Computed values

| Formula | System | Method | Remark | Binding energy (positive if bound) relative to interstitial H 6.6 Å into the Si0.75Ge0.25 (Fermi level at the VBM of Si0.75Ge0.25) [eV] | Binding energy (positive if bound) relative to interstitial H 6.6 Å into the Si0.75Ge0.25 (Fermi level at mid-gap of Si0.75Ge0.25) [eV] | Binding energy (positive if bound) relative to interstitial H 6.6 Å into the Si0.75Ge0.25 (Fermi level at the CBM of Si0.75Ge0.25) [eV] |
|---|---|---|---|---|---|---|
| Si dangling bond (backed by two Ge and one Si) with added H near the interface of HfO2/SiO2 on Si0.75Ge0.25(001) strained to Si | 0.6 Å into the Si0.75Ge0.25 from interface 4, the lower (001) face of Si0.75Ge0.25 against SiO2 | DFT-r2SCAN | one site in one model; a lower structure may be missing; the same calculation in HSE06 missed its lab check | 2.25 | 2.53 | 1.98 |